DFT results

* Ge (space group P42/mnm), (101) surface, 9.7 Å film, hydrogen-capped: PBEsol electron affinity χ 3.55 eV
* cubic BaF2(110) slab (space group Fm-3m), thickness t = 10.9 Å: PBEsol electron affinity χ 0.70 eV
* 4H-SiC (space group P63mc), (10-10) surface, 10.7 Å film, hydrogen-capped: PBEsol electron affinity χ 2.52 eV
* BaIrSbO6 (space group P312), (11-20) surface, 10.6 Å film: r2SCAN+D3(BJ) electron affinity χ 5.12 eV